DFT results

We ran PBEsol on HSE06 geometries on Be on B's site next to C on N's site in h-BN (P63/mmc) (at the measured lattice, charge 0, spin 1, about C2v symmetry, nucleus: B with 3 N at 1.44 to 1.45 Å, 3.74 Å from the atom with the most spin, mean of 2 alike) (remark: the ground state is unsure) and found that its isotropic ¹¹B hyperfine coupling constant is 3.49 MHz, its axial part b of the boron-11 hyperfine tensor (where A∥ = a + 2b) is 1.02 MHz, its C_Q(¹¹B) is 3.43 MHz and its net spin within the atom's Voronoi cell is 0.010 electrons.